{"formula": "InGaZnO4 (amorphous, quench rate = 270 K/ps)", "case": "O atom (of a hydroxyl; neighbours Zn at 2.09 Å (which has 4 O), In at 2.28 Å (6 O), In at 2.52 Å (6 O); H at 0.977 Å; 0.98 Å from the defect) at interstitial H (charge +1; as a hydroxyl; nearest metals Zn at 2.4 Å, Zn at 2.6 Å, In at 2.7 Å, Ga at 3.0 Å and In at 3.0 Å), smeared by 1 eV, energy axis anchored to the peak position measured for ZnO", "xc": "r²SCAN with half a core hole", "remark": "not checked against measurements; a learned potential made the glass; includes a lasting rearrangement of the glass", "O K-edge XANES peak height (absolute cross section, peak 1 of 2) [Mb]": 1.42, "O K-edge absorption cross section at the 2nd of 2 peaks [Mb]": 0.51}
{"formula": "amorphous Ga-Zn oxide (Ga:Zn = 1:2)", "case": "O atom (of a hydroxyl; neighbours Zn at 1.99 Å (which has 4 O), Zn at 2.01 Å (4 O), Zn at 2.03 Å (5 O); H at 0.985 Å; 0.99 Å from the defect) at interstitial H (charge +1; as a hydroxyl; nearest metals Zn at 2.4 Å, Zn at 2.4 Å, Zn at 2.4 Å, Ga at 2.6 Å and Zn at 2.8 Å), 1 eV broadening, energy scale calibrated to ZnO's measured peak", "xc": "r²SCAN with half a core hole", "remark": "not checked against measurements; a learned potential made the glass; includes a lasting rearrangement of the glass", "O K-edge XANES peak height (absolute cross section, peak 1 of 2) [Mb]": 1.13, "O K-edge absorption cross section at the 2nd of 2 peaks [Mb]": 1.22}